Simulation summary

TiY₄Si₂O₉F₆ [Cmcm], (100) surface by r²SCAN+rVV10 → semilocal electron affinity 4.14 eV, semilocal ionisation energy 7.44 eV
Y₃SbTe₂ [P3̄m1] by r²SCAN+rVV10 → density 6.11 g/cm³, energy above competing phases 16 meV/atom, cohesive energy 5.00 eV/atom, states at Fermi level 0.48 per eV per atom
strontium aluminate [P2₁/c] by DFT-r2SCAN → bulk modulus 92 GPa
Mg₂CaSi₂ [P4/mmm] by DFT-r2SCAN → density 2.26 g/cm³, energy above competing phases 45 meV/atom, cohesive energy 3.29 eV/atom, states at Fermi level 0.28 per eV per atom
SnGaCo₃S₂ [R3̄m], (0001) surface, NM calculation by r²SCAN+rVV10 → work function 4.76 eV
Ca3Al3SbSi2O14 [P321], interstitial Na by the study of a defect (r²SCAN, against HSE06's band edges, with one trapped carrier's self-interaction removed) → defect's formation energy in mid-gap, under the growth that favours it 1.53 eV, interstitial's formation energy in mid-gap, from its element -0.21 eV
SnBaO₂ [P2₁/c] by r²SCANh → volume 19.7 Å³/atom
V₃Ta₂C₄ [C2/m], B in an interstitial position (Bᵢ) by DFT-r2SCAN → binding energy of one added B atom -0.03 eV, volume that one added B atom takes up 6.8 Å³, change of the cell's net moment with one B atom added 0.00 μB